We ran LDA on a (001)-cut slab of TiAl2 (thickness ≈ 12 Å) and found that its workfunction is 4.48 eV.